First-principles data

AlB2 (aluminum boride) (P6/mmm, #191), +2.4% uniaxial strain along [11-20], other dimensions held by DFT (LDA) => lowest zone-center optical phonon frequency (negative if imaginary) 273.2 cm^-1
ZrNbV2Ge2 (zirconium niobium vanadium germanide) (P4mm, #99) by PET-OMAD-S (machine-learned potential) => lowest zone-center optical phonon frequency (negative if imaginary) 106.7 cm^-1
PtSe2I6 (P-1) by rev-vdW-DF2 => lowest zone-center optical phonon frequency (negative if imaginary) 21.62 cm^-1
In-Zn compound InZn2 (R-3m, #166) by hybrid DFT (HSE06) => lowest zone-center optical phonon frequency (negative if imaginary) 108.6 cm^-1
Mo2Ti3Si2C7 (R3m, #160), -1.5% biaxial strain in the (0001) plane by DFT (r2SCAN) => lowest zone-center optical phonon frequency (negative if imaginary) 35.59 cm^-1
Au-Ag compound Au2Ag5 (C2/m, #12) by DFT (r2SCAN) => lowest zone-center optical phonon frequency (negative if imaginary) 65.40 cm^-1
Al-Zr-Sn compound AlZr6Sn (P-6m2, #187) by PET-OMAD-S (machine-learned potential) => lowest zone-center optical phonon frequency (negative if imaginary) 85.64 cm^-1
Hf4N (hafnium nitride) (Pm-3m, #221), -1.5% uniaxial strain along [001] by DFT (r2SCAN) => lowest zone-center optical phonon frequency (negative if imaginary) 106.4 cm^-1
In2AlP2As (Cm), at 0.5 GPa by DFT (PBEsol) => lowest zone-center optical phonon frequency (negative if imaginary) 41.63 cm^-1
YCoAl2 (Cmcm), +0.5% uniaxial strain along [100] by DFT (PBEsol) => lowest zone-center optical phonon frequency (negative if imaginary) 119.5 cm^-1
Ta-Ru-Fe-Zn compound TaRuFeZn (F-43m, #216) by DFT (PBEsol) => lowest zone-center optical phonon frequency (negative if imaginary) 174.2 cm^-1
rhombohedral WS2, +2.25% shear strain between [11-20] and [0001] by rVV10 => lowest zone-center optical phonon frequency (negative if imaginary) 279.6 cm^-1
Sr2LaTaO6 (strontium lanthanum tantalum oxide) (R-3, #148) by SevenNet-0 (machine-learned potential) => lowest zone-center optical phonon frequency (negative if imaginary) 75.50 cm^-1
ZrHf2CN2 (P3m1, #156), -1.5% uniaxial strain along [11-20] by SevenNet-l3i5 (machine-learned potential) => lowest zone-center optical phonon frequency (negative if imaginary) 87.34 cm^-1
BeMgGe2P4 (I-4, #82), -1% biaxial strain in the (110) plane by PET-OMAD-S (machine-learned potential) => lowest zone-center optical phonon frequency (negative if imaginary) 106.1 cm^-1
Nb-Ni compound NbNi2 (P6/mmm, #191) by HISS => lowest zone-center optical phonon frequency (negative if imaginary) -55.89 cm^-1